Simulation summary

* LaCoAs2 (P4/nmm, #129): PET-OMat-S (machine-learned potential) lowest Γ-point phonon frequency excluding acoustic modes (imaginary reported as negative) -46.71 cm⁻¹
* HgZn3Te4 (Cm, #8): Stillinger-Weber (force field) lowest Γ-point phonon frequency excluding acoustic modes (imaginary reported as negative) 47.70 cm⁻¹
* Mg2Sc3Ni2 (Cmmm, #65): PET-OMat-S (machine-learned potential) lowest Γ-point phonon frequency excluding acoustic modes (imaginary reported as negative) 84.88 cm⁻¹
* Ca4Pt3 (R-3m, #166): DFT (PBEsol) lowest Γ-point phonon frequency excluding acoustic modes (imaginary reported as negative) 55.90 cm⁻¹
* Au4Al3 (I4/mmm, #139): DFT (PBEsol) lowest Γ-point phonon frequency excluding acoustic modes (imaginary reported as negative) 41.09 cm⁻¹
* BaBi2O6 (Fddd, #70): DFT (PBEsol) lowest Γ-point phonon frequency excluding acoustic modes (imaginary reported as negative) 43.66 cm⁻¹
* Fe2NiTe2 (Ibam, #72): rVV10 lowest Γ-point phonon frequency excluding acoustic modes (imaginary reported as negative) 60.02 cm⁻¹
* CdHg2ZnS4 (I-42m, #121): DFT (PBEsol) lowest Γ-point phonon frequency excluding acoustic modes (imaginary reported as negative) 33.68 cm⁻¹
* RuNi4 (I4/m): PET-OMat-S (machine-learned potential) lowest Γ-point phonon frequency excluding acoustic modes (imaginary reported as negative) 189.7 cm⁻¹
* HfSnS4 (C2/c, #15): PET-OMAD-S+D3(BJ) (machine-learned potential) lowest Γ-point phonon frequency excluding acoustic modes (imaginary reported as negative) 55.21 cm⁻¹
* ZnAlPS (R3m): DFT (PBEsol) lowest Γ-point phonon frequency excluding acoustic modes (imaginary reported as negative) 85.11 cm⁻¹, average high-frequency dielectric constant 7.141, directionally averaged long-wavelength refractive index 2.672
* Sr3Cu2Ge3 (Cmcm): PET-OMat-S (machine-learned potential) lowest Γ-point phonon frequency excluding acoustic modes (imaginary reported as negative) 44.56 cm⁻¹